{"compound": "Cu2Mn3Se4", "space_group": "P-43m, cubic", "method": "r²SCAN, by a search for non-collinear orders", "net magnetisation with non-collinear spins allowed [μB per formula unit]": 0.00}
{"compound": "TiGeMoS4", "space_group": "P-1", "method": "r²SCAN+rVV10", "enthalpy of formation [eV/atom]": -0.92}
{"compound": "LiBeSc5V2N8", "space_group": "P2/m, monoclinic", "method": "r2SCAN meta-GGA", "magnetization M [μ_B/atom]": 0.00}
{"compound": "Ba2SrPb2Sn4", "space_group": "P-3m1, trigonal", "method": "r²SCAN+rVV10", "magnetization M [μ_B/atom]": 0.00}